Computed values

otherwise H-passivated Si(110) surface, reaction Si2H5* + H* → SiH2* + SiH4(g) (elimination from an adsorbed fragment; the group's SiH3 leaves with the other site's H, and its Si atom bonds to that site) at two bonded surface atoms (Si-Si2H5 and Si-H), lateral cell size 1.25 nm²
functional: transition-state theory on r2SCAN+rVV10
remark: not checked against measurements; a lower path may exist
log10 of the rate constant of crossing the barrier in s⁻¹ (400 °C): -8.2
log10 of the rate constant of crossing the barrier in s⁻¹ (600 °C): -3.3
log10 of the rate constant of crossing the barrier in s⁻¹ (800 °C): -0.2
log10 of the rate constant of crossing the barrier in s⁻¹ (1000 °C): 1.9

the reaction Mo(CH2CCH2)* → Mo* + CH2CCH2* on Mo(111)
functional: optB88-vdW//rev-vdW-DF2
remark: the same calculation in rev-vdW-DF2 missed its lab check; the saddle has no imaginary mode on a rigid slab
activation barrier from the adsorbed reactant: 0.64 eV

Ga-Zn-O in the amorphous phase (Ga:Zn at. ratio 1:1), Ga atom (bonded to 4 O; 1.76 Å from the defect) at an O vacancy (charge +2; the missing O was bonded to 2 Ga and 2 Zn; nearest metals Ga at 1.8 Å, Ga at 2.4 Å, Zn at 2.5 Å, Zn at 2.8 Å and Zn at 2.8 Å)
functional: HSE06 on r2SCAN geometries
remark: such values missed their lab check; a learned potential made the glass; includes a lasting rearrangement of the glass
quadrupole coupling C_Q of ⁷¹Ga: -16.4 MHz

Pt(MeCp)Me3 adsorbed on β-Si3N4(0001) with 6.0 F and 6.0 NH per nm², molecular adsorption, coverage 0.67 nm⁻²
functional: rev-vdW-DF2//r2SCAN+rVV10
remark: not checked against measurements
adsorption energy (negative if bound): -0.49 eV

amorphous SiCN:H dielectric whose H atomic fraction is 39% (represented by Si36N22C28H54), one CO2 molecule, at one supercell's bottleneck, with a closest C–H contact of 2.12 Å and its centre 1.96 Å from the nearest atom of the empty host
functional: r2SCAN+rVV10
remark: not checked against measurements; the glass is a bond-switching model; for the intact gas, which may also react with the glass
barrier to permeation (highest point of the easiest path through the glass, relative to the free gas): 0.26 eV
barrier to diffusion (highest point of the easiest path through the glass, relative to the lowest site): 0.65 eV
zero-point correction to the barrier to permeation: 0.03 eV

In-Zn-O in the amorphous phase (In:Zn at. ratio 1:1), In atom (bonded to 6 O; to 5 O without the defect; 2.61 Å from the defect) at interstitial H (charge -1; as a hydroxyl; nearest metals Zn at 2.2 Å, Zn at 2.4 Å, In at 2.6 Å, In at 2.6 Å and In at 2.7 Å)
functional: HSE06 on r2SCAN geometries
remark: such values missed their lab check, which had only other elements; a learned potential made the glass; metals trap two of the electrons, and in HSE06 such forms are almost never as stable as charge +1; includes a lasting rearrangement of the glass
quadrupole coupling C_Q of ¹¹⁵In: -162 MHz

4H-silicon carbide in P6_3mc, S_Si, at the k site of Si, total magnetic moment 1 μ_B for q = +1 and 0 μ_B for q = 0
functional: DD-r2SCAN
remark: the same atoms are lower as another defect
mass-weighted displacement ΔQ between the charge states (+1/0): 0.91 amu^½ Å
largest displacement of an atom between the charge states (+1/0): 0.11 Å

melt-quenched amorphous InGaZnO4 (quench rate 3 K/ps), 24 In atoms, undefected host, quenched structure no. 2
functional: r2SCAN with semicore states
remark: such values missed their lab check, which had only other elements; a learned potential made the glass
mean size of the quadrupole coupling C_Q of ¹¹⁵In (over all): 229 MHz
mean size of the quadrupole coupling C_Q of ¹¹⁵In (over the 10 bonded to 5 O): 223 MHz
mean size of the quadrupole coupling C_Q of ¹¹⁵In (over the 11 bonded to 6 O): 212 MHz

In-Zn-O in the amorphous phase (In:Zn at. ratio 1:3), Zn atom (bonded to 4 O; 3.60 Å from the defect) at interstitial H (charge -1; as H on metal; nearest metals Zn at 1.7 Å, Zn at 1.7 Å, Zn at 2.6 Å, Zn at 2.6 Å and Zn at 2.7 Å)
functional: DFT (r2SCAN)
remark: such values missed their lab check; a learned potential made the glass; usually not the lowest form at this charge
quadrupole coupling C_Q of ⁶⁷Zn: -12.7 MHz
field-gradient asymmetry η: 0.75

non-crystalline In–Ga–Zn oxide with [In]:[Ga]:[Zn] = 1:3:2, O atom (neighbours Ga at 1.87 Å (which has 4 O), Ga at 1.89 Å (4 O), Zn at 2.10 Å (4 O); 2.52 Å from the defect) at an O vacancy holding one H (charge -1; as H on metal; the missing O was bonded to 2 Ga and 1 Zn; nearest metals Zn at 1.2 Å, Ga at 1.8 Å, Ga at 2.2 Å, Zn at 3.1 Å and Zn at 3.6 Å)
functional: DFT (r2SCAN)
remark: such values missed their lab check; a learned potential made the glass; metals trap two of the electrons, and in HSE06 such forms are almost never as stable as charge +1; includes a lasting rearrangement of the glass
quadrupole coupling C_Q of ¹⁷O: 6.31 MHz
field-gradient asymmetry η: 0.71

zinc-blende SiGe in F-43m, Pt on Si's site, an ordered alloy, net spin 1 μB at charge -1 and 0 μB at charge -2
functional: DD-r2SCAN
remark: the same atoms are lower as another defect; the spin is unsure; such values missed their lab check
emission width at 0 K (hole capture at charge -2): 0.10 eV

pristine RuAl (110) facet, surface Al atom (bonded to 6 Ru and 4 Al, and to Cl of the adsorbate; 0.1 Å below the adsorbate-free surface's top heavy atom; one of 2 alike) beside reacted InCl3 (split into ClIn (on Ru) and 2 × Cl (on Al and Ru)), adsorption density 1.00 nm⁻²
functional: RPBE ΔSCF on r2SCAN+rVV10 geometries
remark: its lab check passed, but had no case like this; its calibration, in a metal, may not carry over; other products may be lower
core-level Al 2p3/2 binding energy (from the Fermi level, calibrated to one measured line): 72.34 eV

In-Zn-O in the amorphous phase (In:Zn at. ratio 1:5), O atom (bonded to 4 Zn; 2.90 Å from the defect) at an O vacancy (charge 0; the missing O was bonded to 1 In and 3 Zn; nearest metals Zn at 1.6 Å, Zn at 1.7 Å, In at 2.2 Å, Zn at 2.6 Å and Zn at 3.1 Å)
functional: DFT (r2SCAN)
remark: not checked against measurements; a learned potential made the glass; with the core hole its sign may differ
initial-state O 1s binding-energy shift (relative to its element's mean in the defect-free film): -0.24 eV
initial-state O 1s binding-energy shift (relative to the same atom without the defect): 0.02 eV

the reaction AlH3(N(CH3)3)* → AlH3* + N(CH3)3* on Al-terminated θ-CuAl2(001) precovered with 21.9 Cu per nm², 1.46 nm² cell
functional: RPBE//rev-vdW-DF2
remark: the layer has a lower arrangement that the search missed; the barrier may be far too high, as the path may not begin at the reactant's lowest pose; the surface itself rearranges; counts from the reactant's rearranged layer; the top may be too high, as its layer is in a higher form than the reactant's; the layer is metastable
energy of the transition state relative to the gas-phase reactant: 0.12 eV
energy of the transition state less that on the clean surface, both relative to the gas: 0.43 eV

the reaction SiI* + H* → HI* + Si* on Ni/Si-terminated NiSi(111)
functional: harmonic transition-state theory on RPBE//rev-vdW-DF2
log10 of the forward rate constant in s⁻¹ (200 °C, per site at unit coverages): -4.5
log10 of the forward rate constant in s⁻¹ (300 °C, per site at unit coverages): -1.4
log10 of the forward rate constant in s⁻¹ (400 °C, per site at unit coverages): 0.7
log10 of the backward rate constant in s⁻¹ (300 °C, per site at unit coverages): 11.2

the gas-phase dissociative electron attachment e⁻ + BiBr3 → BiBr2 + Br⁻
functional: B2GP-PLYP-D3(BJ)//ωB97X-D3(BJ)
remark: not checked against measurements
thermochemical threshold energy at 0 K: -0.68 eV

gaseous ZnH(iPr), name: hydrido(isopropyl)zinc
functional: binary-encounter-Bethe (BEB) theory on Hartree-Fock orbitals with an ωB97M-V threshold
remark: not checked against measurements
peak total electron-impact ionization cross section: 11.5 Å²
electron energy at the peak of the ionization cross section: 75 eV

La-Pd-Hg compound LaPdHg in P-62m
functional: DFT (r2SCAN)
lattice constant a: 7.828 Å
lattice constant c: 4.035 Å

Ru adatom on a pseudomorphic monolayer of Pd on Ru(0001)
functional: DFT (PBEsol)
remark: the same calculation in r2SCAN+rVV10 missed its lab check on metal adatoms; the added element's arrangement is assumed
adsorption energy from the free atom (negative if bound): -4.097 eV

Ga-Zn-O in the amorphous phase (Ga:Zn at. ratio 2:1), Zn atom (bonded to 4 O; 2.39 Å from the defect) at an O vacancy holding two H (charge +2; as one H on metal and a hydroxyl; the missing O was bonded to 3 Ga; nearest metals Ga at 1.6 Å, Ga at 2.0 Å, Ga at 2.3 Å, Zn at 3.1 Å and Ga at 3.2 Å)
functional: HSE06 on r2SCAN geometries
remark: such values missed their lab check; a learned potential made the glass
quadrupole coupling C_Q of ⁶⁷Zn: -26.0 MHz

intrinsic-type stacking fault lying on (111) in substitutionally disordered ZB-CdTe0.667Se0.333, no segregation
functional: PBEsol on r2SCAN geometries
remark: the same calculation in r2SCAN missed its lab check
fault energy: 8.9 mJ/m²

reaction W(Cp)* + O* → W(cyclo[CCHCHCHCH])* + OH* on W(110)
functional: rev-vdW-DF2
remark: this method missed its lab check
activation barrier from the separately adsorbed reactants: 1.42 eV

fluorinated wurtzite ZnO(10-10) with 11.9 F/nm², ligand transfer F* + SiCl2(CH3)2 → Cl* + SiFCl(CH3)2, which hands Cl to a top Zn atom (originally bonded to 4 F and 1 O), A = 1.34 nm² per surface cell
functional: rev-vdW-DF2//r2SCAN+rVV10
remark: r2SCAN+rVV10 missed its lab check on barriers; a higher saddle may lie on the way; the surface is metastable, as it has a lower form
activation barrier (from the adsorbed state): 0.55 eV
transition-state energy (relative to the separated reactants): 0.07 eV
reverse barrier (from the adsorbed products): 1.38 eV
overall barrier (largest rise from any state to a later one, desorption included): 0.55 eV

gas-phase reaction AlMe2(hfac) → AlMe2 + hfac, hfac: hexafluoroacetylacetonato
functional: a collision-limit estimate on ωB97M(2)//PBE0-D3(BJ)
remark: not checked against measurements
log10 of an upper bound on the high-pressure rate constant in s⁻¹ (200 °C): -43.5
log10 of an upper bound on the high-pressure rate constant in s⁻¹ (300 °C): -32.2
log10 of an upper bound on the high-pressure rate constant in s⁻¹ (400 °C): -24.3